{"formula": "F at the Σ27 (115)[1-10] symmetric tilt grain boundary in fcc Cu", "case": "most stable interstitial site, one solute atom per 1.00 nm²", "xc": "r2SCAN", "remark": "this method missed its lab check", "segregation energy ΔE_seg from a bulk Cu substitutional site (negative if bound) [eV]": -0.35}